DFT results

| Formula | Space group | Method | Result |
|---|---|---|---|
| Cu2Ga3Mn4 | P-6m2 | DFT (r2SCAN) | Ga 4p orbital occupancy per atom 2.9; occupied Ga 4p band centre relative to EF -3.41 eV |
| BeBi2K4 | R-3m | hybrid DFT (HSE06) | calculated direct band gap 1.11 eV; bandgap calculated with spin–orbit coupling (SOC) 0.59 eV; calculated minimum direct band gap with spin-orbit coupling 0.59 eV |
| CaGe6Mn6 | P6/mmm | DFT (r2SCAN) | shortest Mn–Ge bond length 2.52 Å; dNN(Ge–Ge) 2.56 Å; shortest Ca–Ge bond length 2.80 Å |
| Sc2Co5SiB2 | P4/mbm | DFT (r2SCAN) | free-carrier plasma frequency 2.69 eV; RMS Fermi velocity 3.38 ×10⁵ m/s; resistivity–mean free path product (ρλ) 26.4 ×10⁻¹⁶ Ω m²; minimum plasma frequency 2.06 eV; Drude plasma energy (maximum over directions) 3.64 eV; ρλ product along the best axis 16.6 ×10⁻¹⁶ Ω m² |